Calculated properties

PET-OMat-S (machine-learned potential) run on Cd4Pd2GaAl [P-6m2] finished: lowest optical phonon at the zone centre (negative if imaginary) = 61.90 cm⁻¹
PET-MAD-S 1.6 (machine-learned potential) run on 15R-ZnS [R3m], +1.5% biaxial strain in the (0001) plane finished: energy relative to the unstrained cell = 4.196 meV/atom, mean in-plane stress, positive in tension = 2.228 GPa
HSE06 run on InGa3P2Sb2 [Cmm2] finished: theoretical band gap = 0.52 eV
PBEsol run on CuAuLi8 [I4_1/a], (001) in-plane biaxial strain of -0.5% finished: theoretical band gap = 0.00 eV
MACE-MPA-0 (machine-learned potential) run on ZrV2Te4 [Cm] finished: formation energy = -0.53 eV/atom
CAM-B3LYP run on Hg2SnSiP4 [Fmm2] finished: theoretical band gap = 3.07 eV
r²SCAN run on nickel digermanide [C2/m] finished: volume = 15.0 Å³/atom
HSE06 run on ZnHfO3 [R-3] finished: theoretical smallest direct gap = 6.102 eV